With r²SCAN with HSE06 band edges + a hydrogenic model with r²SCAN's band mass, we obtain for a H interstitial in β-gallium(III) oxide (in the growth that favours it most, with chemical potentials relative to the elements of -0.71 eV for H) (remark: a lower state may be missing; not checked against measurements) a formation energy in the 0 charge state with the Fermi level at the valence band maximum of 1.95 eV.
With RPBE//rev-vdW-DF2, we obtain for Al(N(CH3)2) adsorbed on Al-terminated Al3Ta(110) (remark: the same calculation in rev-vdW-DF2 missed its lab check) a formation energy relative to Al(s), CH₄(g), NH₃(g) and H₂(g) of 2.28 eV.
With scalar-relativistic ωB97M-V, we obtain for an isolated pair of neutral P and Cr atoms (lowest electronic state found, relative to the separate atoms) (remark: not checked against measurements) an interatomic potential energy U(r) at r = 1.1 Å of 39.72 eV, an interatomic potential energy U(r) at r = 1.2 Å of 25.15 eV, an interatomic potential energy U(r) at r = 1.3 Å of 15.66 eV, an interatomic potential energy U(r) at r = 1.4 Å of 9.297 eV, an interatomic potential energy U(r) at r = 1.5 Å of 5.033 eV and an interatomic potential energy U(r) at r = 1.6 Å of 2.212 eV.
Calculations on CH₃CHCH₂ on O-precovered Ir(211) (3.7 O/nm²) (1.09 nm² cell) with r²SCAN+rVV10//rev-vdW-DF2 (remark: the same calculation in rev-vdW-DF2 missed its lab check on clean surfaces) yield an energy of adsorption (negative = exothermic) of -1.55 eV and a coverage-induced change in adsorption energy from the clean surface (positive if weaker) of 0.73 eV.